BaYMg2 (space group P4/mmm, tetragonal); r2SCAN; number of 5p electrons per barium atom in filled states 6.0; occupied Ba 5p band center relative to the Fermi level -14.20 eV; number of 4d electrons per yttrium atom in filled states 2.6; occupied Y 4d band center relative to the Fermi level -1.04 eV
La2Au4Ga3Al (space group P-4m2); r2SCAN; number of 5d electrons per lanthanum atom in filled states 2.1; occupied La 5d band center relative to the Fermi level -2.39 eV; number of 4f electrons per lanthanum atom in filled states 0.2; occupied La 4f band center relative to the Fermi level -1.93 eV; number of 5d electrons per gold atom in filled states 9.5; occupied Au 5d band center relative to the Fermi level -5.19 eV
Na3LiZr2S6 (space group C2/m); r2SCAN; number of 4d electrons per zirconium atom in filled states 2.5; number of 3p electrons per sulfur atom in filled states 4.9; VBM-referenced center of mass of the occupied S 3p partial DOS -1.87 eV
C9H13F6N2O2PRu (space group P1); r²SCAN+rVV10; number of 2p electrons per nitrogen atom in filled states 4.0; VBM-referenced center of mass of the occupied N 2p partial DOS -6.01 eV; number of 1s electrons per hydrogen atom in filled states 0.6; VBM-referenced center of mass of the occupied H 1s partial DOS -6.41 eV; number of 4d electrons per ruthenium atom in filled states 6.6; VBM-referenced center of mass of the occupied Ru 4d partial DOS -1.27 eV
Mg6Pd5Au (space group Cmmm); r2SCAN; number of 4d electrons per palladium atom in filled states 9.7; occupied Pd 4d band center relative to the Fermi level -3.16 eV; number of 5d electrons per gold atom in filled states 9.8; occupied Au 5d band center relative to the Fermi level -5.34 eV
C32H30O8S2 (space group P-1); r²SCAN+rVV10; number of 3p electrons per sulfur atom in filled states 4.0; VBM-referenced center of mass of the occupied S 3p partial DOS -3.26 eV
Rh2Ga2Ge (space group P-3m1, trigonal); r2SCAN; number of 4d electrons per rhodium atom in filled states 8.4; occupied Rh 4d band center relative to the Fermi level -2.88 eV; number of 4s electrons per gallium atom in filled states 1.0; occupied Ga 4s band center relative to the Fermi level -7.11 eV; number of 4p electrons per gallium atom in filled states 2.0; occupied Ga 4p band center relative to the Fermi level -3.82 eV
Ba3CaPb2 (space group Ibam); r2SCAN; number of 5p electrons per barium atom in filled states 6.0; VBM-referenced center of mass of the occupied Ba 5p partial DOS -14.42 eV; number of 6s electrons per lead atom in filled states 1.8; VBM-referenced center of mass of the occupied Pb 6s partial DOS -7.92 eV; number of 6p electrons per lead atom in filled states 4.4; VBM-referenced center of mass of the occupied Pb 6p partial DOS -1.04 eV
Ag2MnSiSe4 (space group Pmn2_1, orthorhombic); r²SCAN+rVV10; number of 4d electrons per silver atom in filled states 9.9; VBM-referenced center of mass of the occupied Ag 4d partial DOS -3.37 eV; number of 3d electrons per manganese atom in filled states 5.3; VBM-referenced center of mass of the occupied Mn 3d partial DOS -3.05 eV; number of 3p electrons per silicon atom in filled states 2.3; number of 4p electrons per selenium atom in filled states 4.8
Sr2CeTcO6 (space group P2_1/c, monoclinic); r2SCAN; number of 2p electrons per oxygen atom in filled states 4.9; VBM-referenced center of mass of the occupied O 2p partial DOS -3.42 eV
InAlTe2 (space group I4/mcm, tetragonal); r²SCAN+rVV10; number of 5p electrons per tellurium atom in filled states 4.4; VBM-referenced center of mass of the occupied Te 5p partial DOS -2.81 eV
Hf2CuC (space group Cmcm); r2SCAN; number of 5d electrons per hafnium atom in filled states 3.0; occupied Hf 5d band center relative to the Fermi level -2.80 eV; number of 3d electrons per copper atom in filled states 9.7; occupied Cu 3d band center relative to the Fermi level -3.28 eV; number of 2p electrons per carbon atom in filled states 3.3; occupied C 2p band center relative to the Fermi level -3.50 eV